{"formula": "gaseous WCl5(AsH3)", "case": "name: (arsine)pentachlorotungsten", "xc": "ωB97M-V//ωB97X-D3(BJ)", "remark": "not checked against measurements", "EA_v [eV]": 3.24, "EA_adiab [eV]": 3.53}
{"formula": "O vacancy with 2 added F atoms near the amorphous SiO2/amorphous InGaZnO4 interface", "case": "5.6 Å deep in a-SiO2, measured from interface 1", "xc": "DFT-HSE06", "remark": "one site in one model; this method missed its lab check", "(+1/0) charge transition level above the VBM of amorphous InGaZnO4 [eV]": 1.44}
{"formula": "β-Si3N4(0001) with 6.0 OH and 6.0 NH per nm², carrying the product of O-H* + Ru(tmm)(CO)3 → O-Ru(CO)3(tmm·H)*", "case": "reaction Ru(CO)3(tmm·H)* + H2 → RuH(CO)3(tmm·H)* + H* (with that H on an atom that held the fragment), in-plane cell area 1.50 nm², pressure of the gas 10 Pa", "xc": "transition-state theory on optB88-vdW//r²SCAN+rVV10", "remark": "not checked against measurements; the product can fall back, so it assumes a further step that takes 1 s; the slab has a lower form; with estimated vibrations", "log10 of the site-normalised net rate (s⁻¹) at 150 °C, parallel reactions not considered": -10.7, "log10 of the site-normalised net rate (s⁻¹) at 250 °C, parallel reactions not considered": -10.3, "log10 of the site-normalised net rate (s⁻¹) at 350 °C, parallel reactions not considered": -10.0, "log10 of the site-normalised net rate (s⁻¹) at 450 °C, parallel reactions not considered": -9.8}
{"formula": "gas-phase dissociation OiPr⁻ → MeCHO + CH3⁻", "case": "parent molecule: isopropoxyl radical", "xc": "ωB97M-V//ωB97X-D3(BJ)", "remark": "not checked against measurements", "0 K dissociation energy [eV]": 1.97}
{"formula": "zinc-blende GaP", "sg": "F-43m", "case": "Sb on P's site, neutral", "xc": "PBEsol (partly with r²SCAN force constants) + T-matrix and Boltzmann transport", "remark": "the same calculation in r2SCAN missed its lab check", "lattice heat conductivity for 1 × 10¹⁷ defects per cubic centimetre at 300 K [W m-1 K-1]": 96.2, "300 K lattice thermal conductivity at a defect density of 1E18 cm-3 [W m-1 K-1]": 90.5, "kL (300 K, defect conc. 1e19 cm⁻³) [W m-1 K-1]": 68.8, "lattice thermal conductivity at 300 K for a defect concentration of 1 × 10²⁰ cm⁻³ [W m-1 K-1]": 38.9, "phonon heat conductivity for 1 × 10²¹ defects per cubic centimeter at 300 K [W m-1 K-1]": 17.0}
{"formula": "aqueous [AsO4]³⁻", "case": "tetrahedral, singlet", "xc": "B3LYP-D4/C-PCM with no outer waters", "highest harmonic frequency [cm^-1]": 753}
{"formula": "gaseous ScCl3(AsH3)⁺", "case": "doublet, cation of: (arsine)trichloroscandium", "xc": "ωB97X-D3(BJ)", "distance from central Sc to ligand Cl [Å]": 2.273, "Sc–As separation [Å]": 2.933, "smallest arsenic–scandium–chlorine angle [degrees]": 69, "largest angle subtended at Sc by As and Cl [degrees]": 70, "smallest angle between two Sc–Cl bonds at the same Sc atom [degrees]": 108, "largest ∠Cl–Sc–Cl [degrees]": 109}
{"formula": "amorphous mixed oxide of indium, gallium and zinc in the atomic proportions 2:1:1", "case": "In atom (bonded to 5 O; 3.93 Å from the defect) at an O vacancy (charge 0; the missing O was bonded to 1 In, 1 Ga and 1 Zn; nearest metals Ga at 1.5 Å, In at 1.9 Å, Zn at 2.5 Å, Ga at 3.4 Å and Zn at 3.5 Å)", "xc": "HSE06 on r²SCAN geometries", "remark": "such values missed their lab check, which had only other elements; a learned potential made the glass", "C_Q(¹¹⁵In) [MHz]": -360}
{"formula": "alpha-Ge", "case": "S_Ge", "xc": "DFT-HSE06", "remark": "an unsure finite-size correction; spin-orbit coupling matters here, and is left out; a charge may not be stable; this method missed its lab check", "(+2/+1) defect level above the top of the valence band [eV]": 0.18, "(+2/+1) defect level below the bottom of the conduction band [eV]": 0.58, "observed": "Ge (Fd-3m): defect level below the conduction band = 280 meV, or 0.28 eV (for S, substitutional double donor, neutral state D0 (0/+)), defect level below the conduction band = 280 meV (for S, double donor, neutral state D0 (0/+), substitutional)"}
{"formula": "hydrogen-covered 4H-SiC(0001)", "case": "reaction NH3(g) + H* → NH2* + H2(g) (exchange with a surface group; the two bonds swap partners) at a surface Si atom, A = 0.98 nm² per surface cell", "xc": "rev-vdW-DF2//r²SCAN+rVV10", "remark": "not checked against measurements", "adsorption energy before reaction, E(adsorbed) − E(separated) [eV]": -0.10, "reaction energy ΔE, separated reactants → separated products [eV]": -0.48, "reaction energy from separated reactants to adsorbed products, before desorption [eV]": -0.52, "product desorption energy [eV]": 0.05}
{"formula": "single gas-phase pair of neutral La and Hf atoms", "case": "lowest state found, φ defined by V(r) = (Z_1Z_2e²/4πε_0r)φ(r)", "xc": "scalar-relativistic r²SCAN", "remark": "not checked against measurements", "screening function of the repulsive pair potential at 0.4 Å": 0.0580, "screening function of the repulsive pair potential at 0.45 Å": 0.0450, "screening function of the repulsive pair potential at 0.5 Å": 0.0356, "screening function of the repulsive pair potential at 0.6 Å": 0.0232, "screening function of the repulsive pair potential at 0.7 Å": 0.0154, "screening function of the repulsive pair potential at 0.8 Å": 0.0104}
{"formula": "reaction Ru(CH3C(CH)C(CH2)CH3)(CO)3* → Ru(CO)3* + CH3C(CH)C(CH2)CH3* on Ru/Si-terminated CsCl-type RuSi(110)", "xc": "optB88-vdW//rev-vdW-DF2", "remark": "this method puts whole depositions too far uphill", "reaction energy with each species adsorbed separately [eV]": -0.34}
{"formula": "the aqueous oxidation of the Ge-Si bond of Ge(OSiH3)2(SiH3)-SiH3 (a cluster model of SiGe under its native oxide) by HO2⁻", "case": "3 further explicit waters, etchant at 1 mol/L, an alternative to the lowest path found, multistep oxidation", "xc": "PBE0-D3(BJ)/SMD//B3LYP-D4", "remark": "this method missed its lab check; rough, as a constrained structure stands in for a saddle; ωB97M-V's barriers for Ge and SiGe are far above those from measured etch rates", "Gibbs free energy barrier at 25 °C (largest rise from the reactants or any preceding minimum) [kJ mol⁻¹]": 27.2}
{"formula": "OH/H-terminated Si(100)-(2×1) (one of each per dimer, all OH on the same side of the dimer row)", "case": "gain peak (mostly the bend of OH bonded to Si) in the infrared difference spectrum (after less before, reacting groups only, field normal to the surface, 20 cm-1 line width) of the step O-H* + Hf(NEtMe)4 → O-Hf(NEtMe)3* + HNEtMe, in-plane cell area of 1.2 nm²", "xc": "r²SCAN+rVV10", "remark": "the product may have lower forms", "wave number (harmonic) [cm^-1]": 1091}
{"formula": "isolated slab with 8 metal-atom layers built from bulk ferroelectric Pca21 ZrO2 in the (011) orientation", "case": "38 Å² surface cell with 3 O chemisorbed on each side in a peroxide configuration, polar along [001]", "xc": "PBEsol on r²SCAN+rVV10 geometries", "remark": "not checked against measurements", "bulk energy difference ΔE, parent phase minus monoclinic (P21/c) phase [meV per cation]": 52.3, "E_vac at the face with positive polarisation charge referenced to E_vac at the face with negative polarisation charge [eV]": -0.74}
{"formula": "SiOCH model surface of methylated a-SiO2 (2.8 Si-CH3/nm², 1.4 OH/nm²)", "case": "reaction Hhfac → hfac* + H* (by O-H scission, opening one of the surface's Si-O bonds; Hhfac = hexafluoroacetylacetone (enol)), in-plane cell area 1.45 nm², pressure of the gas 10 Pa", "xc": "transition-state theory on r²SCAN+rVV10", "remark": "this method missed its lab check on sticking probabilities; one patch of a glass that a learned potential made; the slab may have a lower form; with estimated vibrations", "log10 A (s⁻¹), reaction from the adsorbed state, 250 °C": 12.6, "decadic logarithm of the rate coefficient in s⁻¹ for reaction out of the adsorbed state at 250 °C": -3.8}
{"formula": "Cl2/(2×1)-O/Mo(110) with half a monolayer of threefold-site O", "case": "coverage 0.89 per nm², reacted: split into 2 × Cl (on Mo), 1 Cl-Cl bond opened", "xc": "vdW-DF2", "remark": "not checked against measurements", "energy of reactive adsorption from the gas phase, negative for exothermic adsorption [eV]": -4.32}
{"formula": "LaPdCd2", "sg": "Cmcm", "case": "r2SCAN-optimized geometry with lattice parameters a < c < b", "xc": "r²SCAN + Boltzmann transport with a constant mean free path", "remark": "this method missed its lab check; so anisotropic that a polycrystal's value can lie far from the mean", "nH(295 K) from the magnitude of the mean Hall coefficient [×10²² cm⁻³]": 1.74, "Hall mobility per nm of mean free path at 295 K [cm² V⁻¹ s⁻¹]": 1.61}
{"formula": "gaseous Co(OH)2", "case": "name: dihydroxocobalt", "xc": "r²SCAN-D4//ωB97X-D3(BJ)", "remark": "not checked against measurements", "IP_vert [eV]": 9.20, "adiabatic ionization potential [eV]": 8.87, "EA_v [eV]": 1.15, "EA_adiab [eV]": 1.37, "vertical electron detachment energy of the anion [eV]": 1.59}
{"formula": "gaseous InH(OEt)", "case": "name: ethoxohydridoindium", "xc": "ωB97X-D3(BJ)", "In Hirshfeld charge [e]": 0.43, "Hirshfeld charge q of the H atom bonded only to the central In [e]": -0.12, "q_Hirshfeld(OEt) [e]": -0.31, "Hirshfeld spin population on the In atom": 0.68, "Hirshfeld ρs of the terminal H at the central In": 0.18, "Hirshfeld spin population on the ethoxy ligand": 0.14}
{"formula": "the reaction SiH3Cl* → SiH2Cl* + H* on W(110)", "xc": "r²SCAN+rVV10//rev-vdW-DF2", "remark": "the same calculation in rev-vdW-DF2 missed its lab check; it probably has a faster way to split", "activation energy from the adsorbed reactant [eV]": 0.02, "apparent activation barrier, referenced to the gas-phase reactant [eV]": -3.20}
{"formula": "SnO2 (P42/mnm) with W on 3.12% of the Sn sites (8.6×10²⁰ cm⁻³)", "case": "periodic array of neutral dopants, at the undoped r2SCAN lattice, no spin-orbit coupling", "xc": "TASK on r²SCAN geometries", "remark": "not checked against measurements; the Fermi level is uncertain; dopant states pin the Fermi level, so the carrier count is an estimate", "Fermi level position above the CBM [eV]": 0.752}
{"formula": "TaN", "sg": "P-6m2", "case": "neutral Ta vacancy", "xc": "optB86b-vdW on r²SCAN geometries", "remark": "not checked against measurements", "defect formation energy with the Ta chemical potential set to bulk Ta [eV]": 3.66}
{"formula": "monoclinic (P21/c) ZrO2 with Ca on 3.12% of the cation sites and compensating vacancies on 1.56% of the O sites", "case": "clamped to the polar phase's (001) plane at +3% biaxial strain, in its own lowest orientation, one quasi-random Zr31CaO63 cell", "xc": "DFT-r2SCAN", "remark": "not checked against measurements", "shortest edge length of the pseudo-cubic unit cell [Å]": 5.137, "intermediate pseudocubic lattice constant [Å]": 5.228, "longest edge of the pseudocubic cell [Å]": 5.447}
{"formula": "bixbyite In2O3", "sg": "Ia-3", "case": "V on In's site, C2-symmetric In site, charge +2, no free-carrier scattering, 1e20 defects/cm³", "xc": "PBEsol (partly with r²SCAN force constants) + T-matrix and Boltzmann transport", "remark": "the same calculation in r2SCAN missed its lab check on dopants that give free carriers; the defect's scattering is probably a little low", "relative lowering of the 300 K lattice thermal conductivity [%]": 16, "additional thermal resistivity at 300 K [m K/kW]": 15}
{"formula": "NbCl4⁻ + SiH3 channel of dissociative attachment to Nb(SiH3)Cl4 in the gas phase", "xc": "ωB97M-V//ωB97X-D3(BJ)", "remark": "not checked against measurements", "minimum energy thermochemically required for the reaction at 0 K [eV]": -1.33}
{"formula": "the reaction MoF5* → MoF4* + F* on Si-terminated tetragonal MoSi2(112)", "xc": "harmonic transition-state theory on r²SCAN+rVV10//rev-vdW-DF2", "remark": "the same calculation in rev-vdW-DF2 missed its lab check on barriers; further bonds break past the saddle", "log10 of the forward rate constant in s⁻¹ at 200 °C": 9.8, "log10 of the forward rate constant in s⁻¹ at 300 °C": 10.3, "log10 of the forward rate constant in s⁻¹ at 400 °C": 10.6, "log10 kb (s⁻¹ per site, unit coverages) at 300 °C": 1.2, "log10 of the reactive uptake coefficient per gas-surface collision at T = 300 °C": 0.0}
{"formula": "removal of one bromine atom from an isolated SiHCl2Br molecule to leave SiHCl2", "xc": "ωB97M-V//ωB97X-D3(BJ)", "remark": "not checked against measurements", "bond dissociation energy at 0 K [eV]": 3.96}
{"formula": "monoclinic HfO2", "sg": "P2_1/c", "case": "Sc_Hf-C_O associate, charge +3, at a 3-fold site of O, C1 symmetry, local vibrational mode: the 2nd highest of 3, an asymmetric O-C-O stretch", "xc": "PBEsol at r²SCAN's lattice", "remark": "its lab check passed, but had no case like this", "wave number within the harmonic approximation [cm^-1]": 1047}
{"formula": "reaction SiBr* → Br* + Si* on Si-terminated HfSi(210) (axes b < c < a)", "xc": "rev-vdW-DF2", "remark": "this method missed its lab check", "activation energy from the adsorbed reactant [eV]": 0.10}
{"formula": "outdiffusion of oxygen at the Al3Ti(110) surface with Al termination", "case": "initial state: most stable subsurface site down to 2.15 Å, final state: most stable surface site, 1.4 O atoms nm⁻²", "xc": "r²SCAN+rVV10 on rescaled rev-vdW-DF2 geometries", "remark": "not checked against measurements", "ZPE-uncorrected overall barrier [eV]": 0.34}
{"formula": "ZnInGaO4", "sg": "R3m", "case": "Si_In, modeled as ordered, 1 x 10^20 defects per cm^3 of charge +1, ignoring phonon scattering by free carriers, mean over all directions", "xc": "HSE06 (partly with r²SCAN force constants) + T-matrix and Boltzmann transport", "remark": "the same calculation in r2SCAN missed its lab check on dopants that give free carriers; the defect's scattering is probably a little low; the real, disordered material conducts heat much less well", "thermal conductivity (lattice part, 200 K) [W m-1 K-1]": 37.0, "thermal conductivity (lattice part, 400 K) [W m-1 K-1]": 16.2, "thermal conductivity (lattice part, 600 K) [W m-1 K-1]": 10.4}